Calculated properties

AsH3 adsorbed on bare TiN(111), ending in Ti, coverage 1.08 per nm², intact by RPBE (remark: the slab's magnetism is unchecked; at best metastable, as a reacted form is lower in r2SCAN+rVV10) → shortest As_ads–Ti_surf bond distance 2.67 angstrom